Simulation summary

Q: What does r2SCAN + spin-orbit coupling give for Cs$_{2}$Na$_{2}$TiTe$_{4}$ (C222)?
A: The valence-band spin-splitting energy is 6 meV, the VB spin-splitting coefficient α is 0.13 eV Å and the spin-orbit-induced spin splitting in the conduction band is 3 meV.

Task: estimate the r²SCAN result for LaSiP$_{3}$ (P2$_{1}$/c).
Answer: La 5d electron count per atom (filled states) 1.9, barycentre of the filled part of the La 5d band referenced to the valence band edge E$_{v}$ -2.90 eV, La 4f electron count per atom (filled states) 0.2, barycentre of the filled part of the La 4f band referenced to the valence band edge E$_{v}$ -1.47 eV, Si 3p electron count per atom (filled states) 2.4 and P 3p electron count per atom (filled states) 3.7

Q: What does r2SCAN+rVV10 shifted to the HSE06 gap give for C$_{18}$H$_{14}$N$_{2}$ (Pc)?
A: The static refractive index n(0) is 1.85, the high-frequency relative permittivity is 3.42, the RI at 589 nm is 1.92, the double refraction at long wavelengths is 0.215, the Δn(589 nm) is 0.253 and the ν$_{d}$ is 15.

Q: What does r²SCAN give for TiPd14Cu (P4/mmm)?
A: The Ti 3d electron count per atom (filled states) is 2.6, the centroid of the occupied Ti 3d PDOS (E$_{F}$ = 0) is -2.73 eV, the Pd 4d electron count per atom (filled states) is 9.3, the centroid of the occupied Pd 4d PDOS (E$_{F}$ = 0) is -2.64 eV, the Cu 3d electron count per atom (filled states) is 9.8 and the centroid of the occupied Cu 3d PDOS (E$_{F}$ = 0) is -2.03 eV.

Task: estimate the r²SCAN result for HoIr$_{2}$Si$_{2}$ (P4/nmm).
Answer: enthalpy of formation -1.15 eV/atom

Task: estimate the r²SCAN result for MgCu4P3 (P4/mmm).
Answer: interband imaginary permittivity ε″ at 0.5 eV 35, interband imaginary permittivity ε″ at 0.75 eV 22, interband imaginary permittivity ε″ at 1 eV 7.0, interband imaginary permittivity ε″ at 1.25 eV 6.5, interband imaginary permittivity ε″ at 1.5 eV 5.2 and interband imaginary permittivity ε″ at 2 eV 11

Task: estimate the r²SCAN result for Ca$_{2}$CuO$_{2}$Cl (R$\bar{3}$m).
Answer: electron effective mass in the ab plane 0.95 m0 and electron mass parallel to the c-axis 6.8 m0

Q: What does r2SCAN+rVV10 give for Tl$_{5}$ICl$_{4}$ (C2/m)?
A: The electron density-of-states effective mass is 0.52 m0, the CB effective density of states at room temperature is 9.4e+18 per cm³, the energy separation to the next conduction band is 1.13 eV, the effective mass of holes is 0.51 m0, the valence-band density-of-states effective mass is 0.86 m0 and the hole effective density of states (Nv) at room temperature is 2e+19 per cm³.

Task: estimate the r2SCAN+rVV10 result for GaRhO$_{3}$ (Cmc2$_{1}$).
Answer: in-plane effective electron mass m*$_{e}$,∥ 3.1 m0, electron density-of-states effective mass 8.7 m0, CB effective density of states at room temperature 6.4e+20 per cm³, energy separation to the next conduction band 0.00 eV, effective mass of holes 2.4 m0 and effective hole mass in the layer plane 1.6 m0

Q: What does r2SCAN+U shifted to the HSE06 gap give for K$_{3}$PbMn$_{2}$F$_{9}$ (P$\bar{3}$m1)?
A: The real part of the refractive index at 589 nm with the electric field perpendicular to c is 1.55 and the real part of the refractive index for E ∥ c at 589 nm is 1.56.

Task: estimate the r²SCAN result for Hf2Ir5Ga (Pbam).
Answer: Hf 5d projected DOS at the Fermi level (states/eV per Hf atom) 0.11, Ir 5d projected DOS at the Fermi level (states/eV per Ir atom) 0.63, Ga 4s projected DOS at the Fermi level (states/eV per Ga atom) 0.016 and Ga 4p projected DOS at the Fermi level (states/eV per Ga atom) 0.087

Task: estimate the HSE06 result for SrCeInCl$_{6}$ (P$\bar{3}$1c).
Answer: calculated direct band gap 4.50 eV

Q: What does r²SCAN give for SrY$_{2}$Ir$_{2}$ (I4/mmm)?
A: The Sr 4d projected DOS at the Fermi level (states/eV per Sr atom) is 0.13, the Y 4d projected DOS at the Fermi level (states/eV per Y atom) is 0.39 and the Ir 5d projected DOS at the Fermi level (states/eV per Ir atom) is 0.14.

Task: estimate the r2SCAN+U result for CuCr3O8 (C2/m).
Answer: elastic modulus c$_{46}$ 24.5 GPa

Q: What does r2SCAN+rVV10 give for C$_{18}$H$_{26}$CuN$_{4}$O$_{4}$ (P$\bar{1}$)?
A: The rigidity modulus is 6.0 GPa, the Young's modulus (Y) is 15.7 GPa, the Poisson's ratio (μ) is 0.31, the mass per unit volume is 1.55 g/cm3, the K is 12.4 GPa and the Ranganathan–Ostoja-Starzewski anisotropy index is 6.7.

Q: What does r²SCAN give for SrPd(SeO$_{3}$)$_{2}$ (C2/c)?
A: The linear pressure coefficient of E$_{g}$ is -6.5 meV/GPa, the calculated band gap volume deformation potential is 0.30 eV, the calculated change in the smallest direct energy gap per unit volumetric strain is 0.51 eV and the K is 45.3 GPa.